According to r2SCAN, of the electrons alone, at long wavelengths, monoclinic CsVTeO₆ (space group C2, monoclinic) has an index of refraction of 2.166 and a birefringence magnitude of 0.129. According to r2SCAN, monoclinic Sn₂O₃F₂ (space group C2/m, monoclinic) has a theoretical density of 5.67 g cm⁻³, a decomposition energy (negative if stable) of 109 meV per atom and a crystal binding energy relative to isolated atoms of 4.43 eV/atom. According to r2SCAN+rVV10, monoclinic LiCdBSe₃ (space group Cc, monoclinic) has a volume per atom of 22.8 A^3/atom. According to HSE06, monoclinic MoO₂(SeO₃) (space group P2₁/m, monoclinic) has a theoretical energy gap of 2.90 eV.